r2SCAN meta-GGA predicts that the (010) surface of TiNb2N3 [Cmcm] (7.6 Å film) has a workfunction of 3.82 eV. r2SCAN meta-GGA predicts that a (100)-oriented gamma-P3N5 surface (5.2-Å-thick slab) has an electron affinity χ of 4.75 eV.